DFT results

| crystal | space group | system | theory | remark | result |
|---|---|---|---|---|---|
| a parallel bilayer of Bi2Se3 in AbCaB BcAbC stacking | - | sites lettered from the bottom, anions in capitals | optB86b-vdW | not checked against measurements; sensitive to the choice of valence shells | energy relative to AbCaB CaBcA stacking 132.55 meV per unit cell; vertical distance between the nearest atomic planes of adjacent layers 3.588 angstrom |
| In-Ga-Zn oxide (amorphous, 2:1:3 metal atomic ratio) | - | O atom (bonded to 2 In and 2 Zn at 2.01 to 2.13 Å), melt-quench model no. 7, without defects | HSE06 on r2SCAN geometries | such values missed their lab check; a learned potential made the glass; the sign means little, as η is near 1 | ¹⁷O quadrupolar coupling constant C_Q -1.05 MHz |
| ordered Mg$_{0.75}$Cd$_{0.25}$Te | P-43m, #215 | C$_{Cd}$ defect, ordered phase of the alloy | HSE06 hybrid DFT | spin-orbit coupling matters here, and is left out; the host's gap may be too narrow | (+2/+1) charge transition level above the VBM 0.63 eV; (+2/+1) charge transition level below the CBM 2.12 eV; (+1/0) charge transition level above the VBM 1.02 eV; (+1/0) charge transition level below the CBM 1.73 eV; (0/-1) charge transition level above the VBM 2.14 eV; (0/-1) charge transition level below the CBM 0.61 eV |
| clean GaN(10-10) surface | - | surface Ga atom (bonded to 3 N, and to C of the adsorbate; 0.1 Å above the adsorbate-free surface's top heavy atom; one of 2 alike) beside reacted GaMe3 (split into CH3Ga (on Ga and N) and 2 × CH3 (on Ga)), coverage 1.01 × 10¹⁴ cm⁻² | PBEsol ΔSCF on r2SCAN+rVV10 geometries | its lab check passed, but had no case like this; its calibration, in a metal, may not carry over; other products may be lower | BE(Ga 2p3/2) relative to E$_{vac}$ of the surface prior to adsorption (single-line experimental calibration) 1121.46 eV |
| bare SnO$_{2}$(110) in the rutile structure | - | ordered monolayer of the alcohol C8H18O (R-OH → RO* + H*, R = octyl, H* on a surface anion), areal density 3.11 nm⁻², 2-molecule supercell | BEEF-vdW on rev-vdW-DF2 geometries | this kind of calculation missed its lab check; sensitive to the slab's thickness; such changes were mostly too negative | work function change upon coating (vacuum level shift, no band bending) -1.15 eV |
| regular As-As bond with added O near the interface of Al$_{2}$O$_{3}$ on As-terminated In$_{0.5}$Ga$_{0.5}$As(001) | - | in the In$_{0.5}$Ga$_{0.5}$As, 1.2 Å away from interface 1 with Al$_{2}$O$_{3}$, top (001) face, arsenic termination | HSE06 hybrid DFT | one site in one model; the passivant doesn't stay bonded at the defect | total spin magnetisation in charge state -1 1 μB; length of the shortest bond formed by the O atom, with Al, charge state -1 1.697 angstrom; Q(O) from IAO analysis, charge state -1 -0.94 e; peak single-atom spin from Hirshfeld population analysis, on As, in the -1 charge state 0.52 μB |
| heavily Tl-doped 4H-SiC (P6_3mc) with 2.78% substitution on the C sublattice (1.3×10²¹ cm⁻³) | - | neutral dopants periodically arranged on hexagonal sites (4 Si neighbors, symmetry 3m), undoped lattice constants from r2SCAN, SOC omitted | TASK on r2SCAN geometries | not checked against measurements; another form is close in energy, and other methods may prefer it | calculated center energy of the second-lowest minority-spin in-gap band relative to E$_{v}$ 1.80 eV; calculated band bottom of the second-lowest minority spin impurity band in the band gap above the valence band maximum 1.44 eV; calculated top edge of the second-lowest spin-minority impurity band in the band gap relative to the valence band maximum 2.59 eV; filling of the second-lowest spin-minority impurity band within the gap 81 %; Tl site projection of the second-lowest impurity band in the minority-spin gap 33 %; contribution from atoms neighbouring the Tl impurity to the second-lowest-lying minority-spin defect band in the gap 26 % |
| Mo replacing W at the (211) twin in C11b-structured WSi$_{2}$ | - | Γ = 1/0.85 atoms/nm² | r2SCAN meta-GGA | not checked against measurements | segregation energy at the most stable site, relative to a substitutional site in bulk WSi$_{2}$ (negative = favorable segregation) -0.02 eV |
| AlCl₃ adsorbed on F-precovered (15.1 nm⁻²) Al-terminated Al₃Ta(110) | - | surface cell area 1.4 nm² | RPBE//rev-vdW-DF2 | the same calculation in rev-vdW-DF2 missed its lab check on clean surfaces; the surface itself rearranges; the layer rearranges into a lower form than its reference; it may split as it lands; the search may have missed a lower arrangement of the layer; may include a further rebuilding of the surface; it binds differently on the clean surface | shift in adsorption energy vs. the clean surface (positive if weaker) 0.74 eV |
| Ir atom inserted into amorphous ZrSiO$_{4}$ | - | in the +1 charge state, mean over the most stable site of each cell | r2SCAN meta-GGA | this method missed its lab check; a learned potential made the glass | d$_{min}$(Ir–X), X = any neighbouring atom 2.04 angstrom |
| amorphous ternary oxide containing indium and gallium in a mole ratio of 2 to 1 | - | Ga atom (bonded to 5 O; 3.65 Å from the defect) at interstitial H (charge +1; as a hydroxyl; nearest metals In at 2.6 Å, In at 2.8 Å, In at 2.8 Å, Ga at 3.3 Å and In at 3.6 Å) | r2SCAN meta-GGA | not checked against measurements; a learned potential made the glass; without the cell's charged background, about 0.2 eV higher per unit of positive charge; with the core hole its sign may differ | initial-state Ga 1s binding energy relative to the average for gallium in the defect-free film -0.23 eV; Ga 1s BE shift (initial state only, same atom, defective minus pristine) 0.20 eV |
| monoclinic hafnium oxide | - | Cu$_{i}$–Sn$_{Hf}$ complex, charge 0, spin 1/2, about C1 symmetry, nucleus: O with 2 Hf at 2.02 to 2.12 Å and 1 Sn at 2.17 Å, 2.17 Å from the atom with the most spin | HSE06 hybrid DFT | this charge is never the stable one | net p-electron spin within the atom's projector augmented-wave sphere 0.065 electrons |
| Ti_Mo in free-standing monolayer 2H-MoS$_{2}$ under 2% biaxial compressive strain | - | - | rev-vdW-DF2 | not checked against measurements | E^f[D^0] with hcp Ti and bcc Mo as reservoirs 0.21 eV |
| (100) surface of Si$_{0.5}$Ge$_{0.5}$ in the 2×1 reconstruction with one H at each end of every dimer | - | etch step (*Ge)(*Si)GeF2 + HF(g) → (*Ge)GeF3 + *SiH (HF breaking the Ge-Si back bond; once the site has reacted with 1 HF), at the Ge coordinated before reaction to two F (1.75, 1.77 Å), one Si (2.39 Å) and one Ge (2.43 Å), the 2.39 Å bond breaking, 1.22 nm² cell | HSE06-D3(BJ)//r2SCAN+rVV10 | not checked against measurements; one random arrangement of the alloy | binding energy of the reactant to the surface (negative if bound) -0.37 eV; product energy relative to the separated reactants -0.10 eV |
| amorphous HfO$_{2}$ on an amorphous Al$_{2}$O$_{3}$ substrate | - | O atom (bonded to 3 Hf at 2.04 to 2.26 Å; 4.1 Å from the defect's centre; 4.2 Å into the amorphous HfO2 from the interface) at an O vacancy (charge +2; 0.5 Å into the amorphous HfO2 from the interface) in a stack | HSE06 hybrid DFT | one small model of the interface; includes a wider rearrangement of the stack; atoms move off their sites | ground-state IAO charge of O -0.78 e |
| β-silicon nitride | P6$_{3}$/m, #176 | Ta$_{i}$ defect, total magnetic moment 2 μB for q = +3 and 3 μB for q = +2 | HISS | such values missed their lab check | Franck–Condon relaxation energy in charge state +3 after a vertical transition from charge state +2 0.50 eV; electron–phonon coupling strength (Huang–Rhys factor) in charge state +3, from the geometry of charge state +2 5.2; effective phonon energy ħΩ in charge state +3, along the +3/+2 configuration coordinate 81 meV; Franck–Condon relaxation energy in charge state +2 after a vertical transition from charge state +3 0.50 eV; electron–phonon coupling strength (Huang–Rhys factor) in charge state +2, from the geometry of charge state +3 5.2; effective phonon energy ħΩ in charge state +2, along the +3/+2 configuration coordinate 80 meV |